First-principles data

the gas-phase reaction Zn(C2H5)F → ZnF + C2H5 was studied in a collision-limit estimate on CCSD(T)//PBE0-D3(BJ) with Lindemann falloff (remark: not checked against measurements), where its log10 of the upper limit to the rate constant in s⁻¹ at 300 °C in 100 Pa of N₂ equals -10.0.

Within DFT (LDA), the polar Pca2₁ phase of Hf₀.₅Zr₀.₅O₂ with 3.12 cat.% Y and 3.12 cat.% Ta (stress-free, one quasi-random Hf15Zr15YTaO64 cell, uniform polarization reversal with the polar and spacer layers swapping roles) (remark: not checked against measurements) is found to have a total energy change on polarization reversal with the dopant configuration frozen of -0.3 meV per formula unit and a ½ΔP on switching, c-axis component of 56.3 μC cm⁻².